Computed values

Mo3S6Se2W (space group Cm), at 6 GPa
functional: PBE+D3(BJ)
remark: doubtful
mean electron mass: 0.48 electron masses

Pb4SSeTe2 (space group P2/m)
functional: GGA-PBEsol
remark: doubtful
mean electron mass: 0.13 electron masses

Bi3InS3Se3 (space group R3m), +1% biaxial strain in the (001) plane
functional: PBE+D3(BJ)
mean electron mass: 0.19 electron masses

LaScO3 (space group R-3c), at 3 GPa
functional: GGA-PBEsol
mean electron mass: 1.05 electron masses

AlIn3P4 (space group Cm), in the unit cell of Ga3AlP4
functional: r²SCAN
mean electron mass: 0.33 electron masses

Br3Cl3CsKPt (space group R3m)
functional: GGA-PBE
mean electron mass: 0.75 electron masses

Mn2O8Sr3 (space group R-3m)
functional: GGA-PBEsol
mean electron mass: 1.61 electron masses

Se3W (space group Pbca)
functional: r2SCAN+rVV10
remark: doubtful: it relaxed to a cell whose proportions differ from the given one's by over 8%
mean electron mass: 0.31 electron masses

Mg4ZnO5 (space group I4/m), -2% biaxial strain in the (001) plane
functional: GGA-PBEsol
mean electron mass: 0.33 electron masses

MoO3, free-standing 2D crystal, isotropic in-plane strain of +1.5%
functional: LDA
mean electron mass: 0.76 electron masses

In2GaAl3N6 (space group Cm), -2.4% biaxial strain in the (001) plane
functional: PBE+D4
mean electron mass: 0.21 electron masses

In2N5Sc3 (space group R-3m)
functional: GGA-PBE
mean electron mass: 0.61 electron masses

Cd2MgSe3 (space group P2_1), -1% uniaxial strain parallel to [010]
functional: r²SCAN
mean electron mass: 0.15 electron masses

Ge3O8Si (space group R-3), uniaxially strained by +1.6% along [1-100], zero transverse strain
functional: PBE+D3
mean electron mass: 0.18 electron masses

Sc2CH2 (space group I-4m2)
functional: rSCAN
mean electron mass: 1.87 electron masses

Cd3Se2Te2Zn (space group Cm), -3% uniaxial strain parallel to [001]
functional: r²SCAN
mean electron mass: 0.10 electron masses

GeHfO8Si2 (space group Imm2), +2% (001) biaxial strain, out-of-plane dimension fixed
functional: AM05
mean electron mass: 0.35 electron masses

AlNbO4 (space group P2/c)
functional: PW91
mean electron mass: 1.39 electron masses

Cd4HgTe5 (space group Imm2), +1.5% uniaxial strain parallel to [100]
functional: LDA
mean electron mass: 0.03 electron masses

AsSSbTe2, free-standing 2D crystal, isotropic in-plane strain of -1.5%
functional: GGA-PBEsol
mean electron mass: 0.09 electron masses

BiKO6Ti2 (space group P4/mmm)
functional: mBJ
mean electron mass: 0.92 electron masses

Mg4PbSiO8 (space group F-43m), +3% biaxial strain in the (111) plane
functional: GGA-PBE
mean electron mass: 0.24 electron masses

GdVO4 (space group I41/amd), -1% biaxial strain in the (110) plane
functional: GGA-PBE
mean electron mass: 1.09 electron masses

CdMgSSe (space group P3m1)
functional: GGA-PBEsol
mean electron mass: 0.16 electron masses

Cs2F6NaSc (space group Fm-3m)
functional: LDA
remark: doubtful
mean electron mass: 5.45 electron masses

CdOTe5Zn5 (space group P3m1)
functional: r2SCAN+D3(BJ)
remark: doubtful: the gap is so narrow that the bands may be inverted
mean electron mass: 0.11 electron masses

CdO6Si2Zn (space group R3)
functional: PBE+D3(BJ)
mean electron mass: 0.31 electron masses

GeO8Sn3 (space group C2/m), -3% uniaxial strain parallel to [100]
functional: GGA-PBE
mean electron mass: 0.18 electron masses

AlInN4Sc2 (space group I-4m2)
functional: PBEsol+SOC
mean electron mass: 0.46 electron masses

Br2O2PbZr (space group P4mm)
functional: GLLB-SC
mean electron mass: 1.47 electron masses

half-Heusler PtSnZr
functional: GGA-PBE
mean electron mass: 0.85 electron masses

AlLa2O6Y (space group P-6m2)
functional: SCAN
remark: doubtful
mean electron mass: 0.46 electron masses